Calculated properties

compound & space group & system & theory & remark & result \\
\hline
surface SiH3N(CH3)2 splitting into N(CH3)2 and SiH3, all adsorbed, on Co/Si-terminated CoSi(100) precovered with 1.3 iPr-amd per nm² & - & 1.56 nm² cell, iPr-amd: N,N'-diisopropylacetamidinate & r2SCAN+rVV10//rev-vdW-DF2 & the same calculation in rev-vdW-DF2 missed its lab check on clean surfaces' barriers; the program warned about an electronic state; only an estimate, as no saddle converged; the slab's lower magnetic state isn't used; the clean surface's cell may differ in width & transition-state destabilisation relative to the clean surface, both energies referenced to the gas (positive = less stable) 0.98 eV \\
amorphous In-Zn oxide (In:Zn = 1:3) & - & In atom (bonded to 4 O at 2.04 to 2.08 Å), defect-free, quenched sample 7 & DFT (r2SCAN) & such values missed their lab check, which had only other elements; a learned potential made the glass & ¹¹⁵In quadrupolar coupling constant C_Q -182 MHz; asymmetry ηQ of the quadrupole coupling tensor 0.73 \\
aluminum nitride (AlN) & - & Mo incorporated on the Al sublattice, charge +2, spin 1/2, about Cs symmetry, nucleus: Al with 4 N at 1.86 to 1.94 Å, 3.21 Å from the atom with the most spin, mean of 2 alike & PBEsol on HSE06 geometries & - & aluminum-27 nuclear quadrupole coupling eQV_zz/h 6.68 MHz; Voronoi spin population of the atom 0.010 electrons \\
silicon (Si) & - & Ni at an interstitial site adjacent to In at a substitutional site, spin-polarized, total moment 1 μB at charge state 0 and 0 μB at charge state -1, not the lowest-energy structure but a metastable one at charge state 0 & DD-r2SCAN & depends on the cell's size & acceptor level (0/-) above Ev 0.22 eV; acceptor level (0/-) below Ec 0.93 eV \\
a-InZnO (In:Zn = 1:5) & - & O atom (bonded to 2 In and 2 Zn; 3.07 Å from the defect) at an O vacancy holding one H (charge -1; as H on metal; the missing O was bonded to 1 In and 3 Zn; nearest metals Zn at 1.8 Å, Zn at 2.0 Å, Zn at 2.2 Å, In at 2.7 Å and Zn at 3.0 Å) & DFT (r2SCAN) & such values missed their lab check; a learned potential made the glass; it may ionize in a larger cell; metals trap two of the electrons, and in HSE06 such forms are almost never as stable as charge +1; includes a lasting rearrangement of the glass & ¹⁷O QCC (C_Q) 2.12 MHz; asymmetry ηQ of the quadrupole coupling tensor 0.32 \\
β-Ga2O3 & C2/m & Li on Ga's site next to interstitial H, charge 0, spin 1/2, on the Ga site with 4 O at a mean 1.84 Å, about C1 symmetry, nucleus: Ga with 6 O at 1.92 to 2.08 Å, 2.0 Å from the atom with the most spin & hybrid DFT (HSE06) & the sign means little, as η is near 1 & ⁶⁹Ga quadrupole coupling constant 9.51 MHz; asymmetry of the EFG tensor 0.93 \\
4H-SiC(000-1) with one H on each top C atom, after adsorbing 2.0 O per nm² & - & reaction 1/2 O2(g) → O(surface), 0.98 nm² supercell & r2SCAN+rVV10 & this method missed its lab check on metals; a rebuilt layer, which a real surface needn't reach; on the hexagonally stacked one of this polytype's two terraces & avg. reaction energy, zero to current coverage -2.12 eV; ΔEr averaged over the coverage interval starting at 1.0 nm⁻² and ending at this coverage -2.43 eV \\
a-InZnO (In:Zn = 1:2) & - & Zn atom (bonded to 4 O; 3.29 Å from the defect) at interstitial H (charge +1; as a hydroxyl; nearest metals Zn at 2.4 Å, Zn at 2.5 Å, In at 2.7 Å, In at 2.7 Å and Zn at 3.0 Å) & LAK on r2SCAN geometries & such values missed their lab check; a learned potential made the glass; the sign means little, as η is near 1 & zinc-67 quadrupolar coupling C_Q -10.2 MHz \\
α-cristobalite SiO2 (101) with 4.9 Q3 silanols/nm², after 2.5 HCl/nm² was added & - & one impact of a neutral 25 eV Ar atom, incident along the normal, on a line that passes 1.64 Å from O 0.3 Å below the top and 1.97 Å from H at the top, slab at 0 K, depths below the host's highest atom, negative above it & r2SCAN molecular dynamics & the total energy wasn't well conserved; one trajectory, not a mean & Ek(slab) after 37 fs 1.44 eV; Ek(slab) after 43.5 fs 2.73 eV; Ek(slab) after 54.8 fs 7.66 eV; Ek(slab) after 90.8 fs 8.01 eV; Ek(slab) after 165.8 fs 8.82 eV; Ek(slab) after 285.8 fs 7.31 eV \\
a-GaZnO (Ga:Zn = 5:1) & - & Zn atom (bonded to 4 O at 1.96 to 2.00 Å), melt-quench model no. 5, without defects & HSE06 on r2SCAN geometries & such values missed their lab check; a learned potential made the glass & zinc-67 quadrupolar coupling C_Q -8.7 MHz \\
the reaction Ni(iPr-dad)2* → Ni(CH3CH(CH3)NCHCHNC(CH3)CH3)(iPr-dad)* + H* on Ni/Si-terminated NiSi(111) precovered with 3.9 Cl per nm² & - & 1.54 nm² cell, iPr-dad: 1,4-diisopropyl-1,4-diazabutadiene & rev-vdW-DF2 & this method missed its lab check on clean surfaces' barriers; includes a transfer of charge that depends on the cell, and is probably overstated; the layer rearranges into a higher form than its reference, and a lower one may exist; the search may have missed a lower arrangement of the layer & transition-state energy relative to the adsorbed reactant 0.62 eV \\
initially bare tetragonal SrTiO3(001), SrO-ended, after replacing 0.8 O per nm² by 2 F each & - & reaction O(surface) + 2 HF(g) → 2 F(surface) + H2O(g), 1.21 nm² cell & HSE06//r2SCAN+rVV10 & not checked against measurements & avg. reaction energy, zero to current coverage -2.63 eV \\
single Co adatom on 1.5% biaxially tensile-strained Ti(0001) & - & - & DFT (PBEsol) & functionals disagree on its spin & distance to the closest Ti atom at the transition state for the easiest surface hop 2.19 angstrom; zTS − z_top(clean) for the lowest-barrier hop 1.53 angstrom; magnitude of the adatom's Hirshfeld magnetic moment (spin only) at the easiest hop's transition state 0.02 Bohr magnetons \\
2H-tungsten disulphide & P6_3/mmc, No. 194 & H at an interstitial site adjacent to Nb incorporated on the W sublattice, 2H polytype, at the measured lattice, charge 0, atom: Nb with 1 H at 1.90 Å and 6 S at 2.43 to 2.47 Å, part of the defect & HSE06 ΔSCF on r2SCAN geometries & such values missed their lab check, which had only other elements & Nb 3d core-level binding energy shift relative to substitutional Nb on the W site in charge state -1 0.83 eV \\
monoclinic HfO2 & P21/c & Pd on Hf's site, charge -3, spin 1/2, about C1 symmetry, nucleus: O with 3 Hf at 2.05 to 2.17 Å and 1 Pd at 2.12 Å, 2.12 Å from the atom with the most spin & r2SCAN on HSE06 geometries & in a test radical the isotropic part was over 25% off the all-electron value & ¹⁷O A_iso -35.7 MHz; anisotropic ¹⁷O hyperfine coupling constant b (A∥ = a + 2b) -6.50 MHz \\
a-InZnO (In:Zn = 5:1) & - & O atom (bonded to 2 In and 2 Zn at 2.09 to 2.17 Å), melt-quench model no. 3, without defects & HSE06 on r2SCAN geometries & such values missed their lab check; a learned potential made the glass & ¹⁷O QCC (C_Q) 3.29 MHz \\
reaction Rh(hfac)(CO)2* + H* → Rh(CO)2* + Hhfac* on Rh(100) & - & Hhfac: hexafluoroacetylacetone (enol), hfac: hexafluoroacetylacetonate & harmonic transition-state theory on RPBE//rev-vdW-DF2 & - & log10 of the forward rate constant in s⁻¹ at 200 °C, per site at unit coverages -1.2; log10 of the forward rate constant in s⁻¹ at 300 °C, per site at unit coverages 1.5; log10 of the forward rate constant in s⁻¹ at 400 °C, per site at unit coverages 3.3; log10 of the reverse reaction rate per site in s⁻¹ at unit coverages and 300 °C 1.0 \\
orthorhombic zirconium disilicide (ZrSi2) & Cmcm, No. 63 & dissolved Al, Δμi ≤ 0 and vacancy E_f ≥ 0 as the only bounds on the rich limits, no limits from other compounds & DFT (r2SCAN) & not checked against measurements & equilibrium interstitial diffusion activation energy Q in the Zr-rich limit, measured from its lowest-energy site 4.82 eV; equilibrium interstitial diffusion activation energy Q in the Si-rich limit, measured from its lowest-energy site 4.03 eV \\
diffusion of the pair of substitutional Si and a vacancy on Ni sites along the Σ5 (310)[001] symmetric tilt grain boundary in CsCl-type NiAl & - & - & DFT (PBEsol) & not checked against measurements; a path might leave an antisite behind; a lower path may exist & migration barrier along [1-30] 3.42 eV \\
amorphous phase of In-Ga-Zn-O with 5:1:6 cation stoichiometry & - & O atom (neighbours Zn at 1.96 Å (which has 4 O), Zn at 1.98 Å (4 O), Zn at 2.01 Å (5 O), In at 2.13 Å (5 O)), pristine, quenched model 6, 1 eV broadening, energies calibrated against the measured ZnO peak & r2SCAN with a full core hole & not checked against measurements; a learned potential made the glass & cross section at the 1st of 3 maxima in the O K-edge NEXAFS spectrum 1.01 Mb; absolute height of the 2nd of 3 peaks in the oxygen K-edge absorption spectrum 1.05 Mb; maximum cross-section of the 3rd of 3 peaks in the O K-edge absorption spectrum 0.38 Mb \\
cassiterite (stannic oxide) & - & C incorporated on the O sublattice, charge +3, spin 1/2, about C1 symmetry, nucleus: O with 1 C at 1.37 Å and 2 Sn at 2.12 to 2.17 Å, 1.37 Å from the atom with the most spin & DD-PBE0 on HSE06 geometries & this charge is never the stable one; a lower, rearranged state exists & ¹⁷O A_iso -19.6 MHz; anisotropic ¹⁷O hyperfine coupling constant b (A∥ = a + 2b) -28.2 MHz; eQV_zz/h at the ¹⁷O nucleus -6.95 MHz; Voronoi spin population of the atom 0.153 electrons \\
three-step thermal ALD of CoSi2 on cobalt/silicon-terminated CoSi2(110) with Co(acac)2, SiHCl3 and H2 pulsed in that order & - & doses: 10 Pa for 2 s then 100 Pa for 10 s then 100 Pa for 10 s, with 5 s purges, acac: acetylacetonate & a mean-field microkinetic model on optB88-vdW//rev-vdW-DF2 (worse than guessing on published processes) & this model missed its lab check; the model has no sink for the precursor's carbon, so any that stays limits growth; some by-products' volatility is assumed; saturation is unsure, as dense layers rebuild the surface; no growth of CoSi2, with solid C favoured; that may be false, as this functional puts deposition too far uphill & net Co gain per ALD cycle at a substrate temperature of 200 °C 0.00 atoms/nm²; net Si gain per ALD cycle at a substrate temperature of 200 °C 0.00 atoms/nm² \\
water-induced splitting of the Si–N linkage of SiF3-NHSiH3 (a molecular model of silicon nitride) in aqueous media & - & microsolvated by 4 additional waters, in pure water, associative channel & r2SCAN-D4/SMD//B3LYP-D4 & this method missed its lab check; the change with temperature is unreliable; rough, as its top isn't a saddle; ωB97M-V's Si-N barriers are far below those from measured etch rates & log₁₀(k_TST/s⁻¹) per bond (pure H₂O, 80 °C) 8.4; log₁₀(k_TST/s⁻¹) per bond (pure H₂O, 160 °C) 7.6 \\
chlorine-doped γ-InSe, R3m, with Cl substituting for 3.12% of the Se atoms (5.3×10²⁰ /cm³) & - & bulk layered crystal, neutral dopants (q = 0) in a periodic array, site coordinated by 3 In in the higher-z half of its layer, cell vectors fixed at the undoped r2SCAN+rVV10 lattice, no spin-orbit interaction & TASK on r2SCAN+rVV10 geometries & not checked against measurements & dopant-induced VB edge shift (host-core reference) -0.060 eV; Bloch spectral weight of the VB edge 97 %; percentage contribution of chlorine to the valence band maximum (VBM) 0.5 %; dopant-induced CB edge shift (host-core reference) -0.102 eV; Bloch spectral weight of the CB edge 96 %; Cl share of the CB edge 1.7 % \\
Si(OEt)4 adsorbed on a free monolayer of MoS2, with one top S in 16 missing & - & undissociated, 0.72 molecules/nm² & RPBE-D3//r2SCAN+rVV10 & not checked against measurements & binding energy to the surface (negative if bound) -0.84 eV \\
SiO2/4H-SiC(11-20) interface & - & O atom (bonded to 3 Si at 1.75 to 1.85 Å; 4.2 Å from the defect's centre; 0.6 Å into the amorphous SiO2 from the interface) at an O vacancy (charge +2; 1.7 Å into the amorphous SiO2 from the interface) in a stack & HSE06 ΔSCF & atoms' shifts narrowly missed their lab check; one small model of the interface; a bond of the stack has broken & O 1s CLS vs. the same atom with the defect absent 2.56 eV \\
amorphous Al2O3 on amorphous InGa3Zn2O8 & - & Ga atom (bonded to 4 O at 1.85 to 1.93 Å; 2.3 Å from the defect's centre; 1.1 Å into the amorphous InGa3Zn2O8 from the interface) at an O vacancy with added 2 H (charge +4; 0.4 Å into the amorphous Al2O3 from the interface) in a stack & r2SCAN ΔSCF on HSE06 geometries & atoms' shifts narrowly missed their lab check; one small model of the interface; includes a wider rearrangement of the stack; an unsure alignment; the passivant doesn't stay bonded at the defect & Ga 2p CLS vs. the same atom with the defect absent 0.66 eV \\
amorphous Ga-Zn oxide (Ga:Zn = 1:2) & - & Ga atom (bonded to 4 O at 1.83 to 1.87 Å) (the 2nd highest in coupling of 3 such), defect-free, quenched sample 5 & HSE06 on r2SCAN geometries & such values missed their lab check; a learned potential made the glass & ⁷¹Ga quadrupole coupling C_Q (eQV_zz/h) 12.1 MHz \\
interstitial-type O defect near the boundary of non-crystalline HfO2 on non-crystalline In3GaZn2O8 & - & in a-HfO2, 0.8 Å from interface 2, bonded to 3 Hf + 1 Zn for q = 0 and 3 Hf + 1 Zn for q = -2 & TASK & one site in one model; a metastable level in HSE06; the same calculation in HSE06 missed its lab check & Fermi level above the amorphous In3GaZn2O8 VBM at which charge states 0 and -1 have equal formation energy 1.06 eV; Fermi level above the amorphous In3GaZn2O8 VBM at which charge states -1 and -2 have equal formation energy 0.83 eV \\
cubic carbon (C) & Fd-3m, No. 227 & Si-vacancy complex, charge +1, spin 1/2, about C2h symmetry, nucleus: C with 4 C at 1.53 to 1.54 Å, 2.46 Å from the atom with the most spin, mean of 4 alike & hybrid DFT (HSE06) & - & ¹³C isotropic hyperfine parameter a_iso 7.23 MHz; ¹³C anisotropic hyperfine parameter b (A∥ = a + 2b) 2.80 MHz; Voronoi spin population of the atom 0.018 electrons; spin-up minus spin-down s occupation in the atom's PAW sphere 0.001 electrons; local p-channel spin population (PAW-sphere projection) 0.013 electrons \\
SiH2SiH2* → 2 SiH2* on Cl-precovered, Si-terminated Mo3Si(110) (4.4 Cl nm⁻²) & - & supercell area of 1.35 nm² & harmonic transition-state theory on optB88-vdW//rev-vdW-DF2 & the same calculation in rev-vdW-DF2 missed its lab check on clean surfaces' barriers; the barrier may be too high, as the path starts above the reactants' lowest state; no saddle was found on the path & decadic logarithm of the forward rate coefficient in s⁻¹ at 200 °C 7.1; decadic logarithm of the forward rate coefficient in s⁻¹ at 300 °C 8.2; decadic logarithm of the forward rate coefficient in s⁻¹ at 400 °C 9.0; log10 of the reverse reaction rate per site in s⁻¹ at unit coverages and 300 °C 5.2 \\
CuInP2S6-type monolayer of CuBiP2S6 at the transition state of uniform reversal with its dipole opposite to the polar form's & - & polar form with dipole up, applied vertical field D/ε0, positive upward, atoms fixed & DFT-LDA & not checked against measurements & energy relative to its polar form at -2 V/nm 151.05 meV per 10-atom cell; energy relative to its polar form at -1 V/nm 156.94 meV per 10-atom cell; energy relative to its polar form at -0.4 V/nm 160.54 meV per 10-atom cell; energy relative to its polar form at 0 V/nm 162.98 meV per 10-atom cell; energy relative to its polar form at 0.4 V/nm 165.43 meV per 10-atom cell; energy relative to its polar form at 1 V/nm 169.16 meV per 10-atom cell \\